Crystal, Symmetry, Method, Density [g/cm³], Energy above competing phases [meV/atom], Cohesive energy [eV/atom], States at Fermi level [per eV per atom]
MnPt2B, C2/m, GGA-PBE, 14.22, 134, 5.54, 0.37